Computed values

Calculations on a (0 1 2) slab of ScHf₃Si₄ (space group Pm, No. 6) with r2SCAN yield a surface energy of 1.53 J/m². Calculations on a (213̄0) slab of C14 Laves phase UNi₂ with r2SCAN yield a surface energy of 2.02 J/m².